DFT results

At the phonons at Γ and the response to a field (r2SCAN+U) level, monoclinic Cu2O2Pb in C2/c (temperature: 600, bands: hse06, carriers: electrons, doping: 19) shows a static dielectric constant εs (AMSET input) of 13.9 and an effective PO phonon energy ħω_PO of 28 meV.

At the r2SCAN level, Zr2TiN in Immm shows a London magnetic penetration depth of the defect-free crystal (r2SCAN plus any SOC correction) of 65 nm, a ξ0 (clean limit, r2SCAN + any SOC correction) of 2357 nm, an electron–phonon coupling constant times mean square phonon energy of 260 meV² and an Allen-Dynes logarithmic average frequency ωln (r2SCAN, any SOC correction included) of 20.5 meV.

According to r2SCAN, orthorhombic AcO4Ta in Pca21 has a volumetric mass density of 9.13 g/cm^3, an E_hull (compound itself excluded from the hull) of 17 meV per atom and a cohesive energy (E_coh) of 7.32 eV per atom.

At the r2SCAN+rVV10 level, Tl2MgSnTe4 in I-42m shows a bulk elastic modulus of 26 GPa.

At the r2SCAN level, orthorhombic La4O27Ti2W7 in Cmmm shows an E_f of -2.82 eV per atom.

At the r2SCAN level, cubic AsLiNi2 in Fm-3m shows an average volume per atom of 11.2 Å^3/atom.

According to r2SCAN+U, the (11-26) rhombohedral B2NiO6Zn surface in R-3 (treated as non-magnetic) has a surface formation energy of 1.87 J/m2.

According to r2SCAN+rVV10, tetragonal In2NaRbTe4 in P4/mcc has an average volume per atom of 33.2 Å^3/atom.

At the r2SCAN level, the (110) tetragonal AlN3Ti3V2 surface in P4/mmm shows an E_vac − EF of 3.40 eV.

According to r2SCAN with the gap of HSE06, with independent particles, rhombohedral LiLuO6Ti2 in R3 has a largest principal refractive index in the long-wavelength limit of 2.13 and an effective single-oscillator energy of 8.4 eV.

According to a constant relaxation time in r2SCAN with spin-orbit coupling, full-Heusler Fe2GeTi (temperature: 600, doping: 21) has a thermopower at 600 K for electron doping of 10²¹ cm⁻³ within the constant scattering time approximation of -251 uV/K and a Seebeck coefficient at 600 K and a hole concentration of 10²¹ cm⁻³ in the constant relaxation time approximation of 73 uV/K.

At the r2SCAN+D4 level, tetragonal Hf2Te2Ti in I4/mmm shows an elastic shear modulus of 31 GPa and an elastic modulus of 77 GPa.

At the r2SCAN+rVV10 level, the (0001) surface of Au3AsS3 in P-3m1 shows a surface formation energy of 0.15 J/m2.

At the r2SCAN+rVV10, for the best-conducting or the mean polarisation level, cubic CaPr3Te4 in Pm-3m shows an energy ħω_pl of the lowest plasma resonance (highest-conductivity or mean polarisation) of 1.90 eV.

At the r2SCAN level, trigonal Sc3Tc8Zr in P3m1 shows a logarithmic average phonon frequency ω_log in r2SCAN of 12.3 meV, a clean-limit London penetration depth (r2SCAN) of 90 nm, a ξ_clean of 4 nm, a superconducting gap variation over the Fermi surface (r2SCAN) of 35 % and a r2SCAN product λ⟨ω²⟩ of EPC constant and mean square phonon frequency of 565 meV².

According to r2SCAN, trigonal ordered Ge0.125Si0.875O2 in P3121 has a magnetic moment per atom of 0.00 μ_B/atom.

According to the Boltzmann equation for a metal (r2SCAN, scaled by Ziman's formula, with PBEsol's spin-orbit correction), tetragonal AgHgPd2 in I4/mmm (spin-orbit: if heavy) has a r2SCAN Ziman electron-phonon resistivity at 77 K, SOC-corrected where applicable of 0.49 micro-ohm cm.

At the r2SCAN level, triclinic Cs6GaSb4Tl in P-1 shows an E_f of -0.53 eV per atom.

According to r2SCAN, tetragonal C4HfNNb4 in I4/mmm has an E_f of -0.89 eV per atom.

According to HSE06+D3, orthorhombic MgO3Zn2 in Cmc21 (remark: with a line 88% as strong at 451 cm⁻¹) has a wavenumber of the most intense infrared band calculated with HSE06 of 416 cm^-1.

According to r2SCAN, the (110) face of tetragonal Sn3O4 (tritin tetroxide) in P42/mbc has a surface formation energy of 0.30 J/m2.

According to r2SCAN+rVV10, rhombohedral BaF6Te in R-3 has a bulk elastic modulus of 47 GPa.

According to r2SCAN+U, Mg3NiO4 in R-3m (remark: the magnetic order is undecided) has a largest site-resolved magnetic moment of 1.69 μ_B, a saturation magnetisation μ_0M_s of 0.31 T and a magnetic energy difference ΔE = E_other − EFM (lowest-energy other order) of 0.0 meV per magnetic atom.

At the r2SCAN+rVV10 level, Tl2SmCl5 in Pnma (remark: 4f moments left out) shows a magnetic moment per atom of 0.00 μ_B/atom.